First-principles data

formula & symmetry & system & method & remark & result \\
\hline
MgMnP & #129 & - & DFT (PBEsol) & - & net magnetization 0.54 μB/atom \\
TiVMo₂N₄ & #156 & - & HSE06 hybrid DFT & - & near-Fermi-level density of states (DOS, window half-width ≈ 0.2 eV) 0.364 states/eV per atom \\
Ni7As2Te & I4/mmm & (100) surface, 3.8 Å film & DFT (PBEsol) & - & surface energy σ 1.33 J/m2 \\
Ti₃AlC & #166 & Al-site Sn, 1 in 7 & r2SCAN+SOC & doubtful: it includes the strain energy of another functional's geometry & substitution energy E_sub -0.01 eV \\
BaReF₆ & #166 & (11-20)-oriented surface, 11.2 Å film & HSE06 hybrid DFT & - & maximum spin magnetic moment on a single atom 1.794 μ_B \\
W₂MoCrC₃N & #1 & - & PET-OMat-S (machine-learned potential) & - & B0 349 GPa \\
ScHf₃Pt₂ & #26 & (010)-oriented surface, 8.1 Å film & HSE06 hybrid DFT & doubtful: it includes the strain energy of another functional's geometry & surface energy σ 2.15 J/m2 \\
V₄SbSe₈ & #216 & (001)-oriented surface, 10.2 Å film & HISS & - & computed E_gap 0.00 eV \\